Relaxed structures from a DFT study of the reaction Al* + In(CH3)3(g) → [1 In in Al's place]* + Al(CH3)3(g) at a top Al atom (originally bonded to 3 O) on bare α-Al2O3(0001)

They can include metastable forms and reference structures, such as a clean host or a free molecule. Learned potentials proposed many of the starting structures, and made any amorphous part.

A slab (Al55InO84), relaxed in r2SCAN+rVV10 with the first 35 atoms held:
140
Lattice="12.5758 0 0 -6.2879 10.891 0 0 0 27.5" pbc="T T F"
Al 0.001 0 6
Al 8.085 1.556 6
Al 3.594 3.112 6
Al -0.897 4.668 6
Al 7.187 6.224 6
Al 2.696 7.78 6
Al -1.796 9.335 6
O 11.002 0.59 6.137
O 1.299 1.069 6.137
O 3.871 1.453 6.137
O 6.511 2.146 6.137
O 9.383 2.625 6.137
O -0.621 3.009 6.137
O 2.019 3.702 6.137
O 4.892 4.181 6.137
O 7.464 4.565 6.137
O -2.472 5.258 6.137
O 0.401 5.737 6.137
O 2.972 6.121 6.137
O 5.612 6.814 6.137
O -4.091 7.293 6.137
O -1.519 7.677 6.137
O 1.121 8.369 6.137
O 3.994 8.848 6.137
O 6.565 9.233 6.137
O -3.37 9.925 6.137
O -0.498 10.404 6.137
O 2.074 10.789 6.137
Al 5.391 1.038 7.002
Al 0.899 2.594 7.002
Al 8.984 4.149 7.002
Al 4.492 5.705 7.002
Al 0.001 7.261 7.002
Al -4.491 8.817 7.002
Al 3.594 10.373 7.002
Al 2.696 0.519 7.281
Al 10.78 2.076 7.286
Al 6.29 3.63 7.286
Al 1.797 5.186 7.282
Al -2.695 6.742 7.286
Al 5.391 8.298 7.282
Al 0.899 9.854 7.282
O 4.277 0.062 8.277
O 6.793 0.561 8.279
O 9.592 0.936 8.284
O -0.215 1.618 8.278
O 2.3 2.117 8.277
O 5.103 2.49 8.278
O 7.87 3.177 8.291
O 10.382 3.671 8.291
O 0.611 4.047 8.279
O 3.381 4.73 8.279
O 5.897 5.229 8.284
O 8.699 5.6 8.291
O -1.114 6.283 8.284
O 1.402 6.783 8.28
O 4.205 7.157 8.28
O 6.971 7.841 8.279
O -3.088 8.34 8.278
O -0.288 8.711 8.279
O 2.48 9.398 8.28
O 4.994 9.898 8.278
O -4.779 10.268 8.277
Al 0.001 0.002 9.172
Al 8.083 1.559 9.176
Al 3.595 3.111 9.172
Al -0.898 4.664 9.175
Al 7.191 6.225 9.175
Al 2.696 7.78 9.173
Al -1.797 9.335 9.172
Al 5.385 1.035 9.579
Al 0.904 2.59 9.579
Al 8.984 4.149 9.622
Al 4.492 5.705 9.579
Al 0.001 7.262 9.579
Al -4.49 8.823 9.579
Al 3.594 10.372 9.579
O 8.378 0.101 10.48
O 11.169 0.476 10.478
O 1.115 0.97 10.467
O 3.877 1.662 10.467
O 6.677 2.028 10.473
O 9.194 2.531 10.511
O -0.601 3.212 10.472
O 2.197 3.593 10.466
O 4.709 4.093 10.478
O 7.477 4.776 10.511
O -2.296 5.141 10.511
O 0.217 5.649 10.48
O 2.984 6.33 10.472
O 5.781 6.699 10.479
O 8.3 7.208 10.472
O -1.504 7.879 10.478
O 1.296 8.255 10.472
O 3.807 8.754 10.472
O 6.571 9.441 10.466
O -3.193 9.815 10.467
O -0.681 10.305 10.466
Al 2.696 0.519 11.472
Al 10.792 2.063 11.479
Al 6.272 3.626 11.479
Al 1.809 5.192 11.469
Al -2.69 6.759 11.479
Al 5.38 8.305 11.469
Al 0.898 9.841 11.469
Al 8.078 1.534 11.751
Al 3.572 3.112 11.751
Al -0.875 4.673 11.75
Al 7.171 6.241 11.75
Al 2.696 7.78 11.756
Al -1.785 9.355 11.75
Al -6.276 10.872 11.751
O 6.956 0.415 12.608
O 9.596 1.154 12.648
O -0.382 1.485 12.621
O 2.454 2.003 12.611
O 5.072 2.701 12.621
O 0.656 4.26 12.608
O 3.2 4.643 12.615
O 6.083 5.116 12.648
O -1.305 6.178 12.648
O 1.574 6.675 12.618
O 4.213 7.36 12.618
O 6.764 7.773 12.608
O -2.89 8.261 12.621
O -0.273 8.912 12.615
O 2.3 9.304 12.619
O 5.16 9.784 12.615
O -4.757 10.459 12.611
O -2.186 10.877 12.611
O 7.537 2.955 12.683
O -1.835 3.493 12.682
O 8.672 6 12.682
Al 5.4 1.054 12.757
Al 0.88 2.594 12.757
Al 4.5 5.704 12.755
Al -0.004 7.254 12.755
Al -4.481 8.801 12.757
Al 3.591 10.38 12.755
In 8.983 4.15 13.193
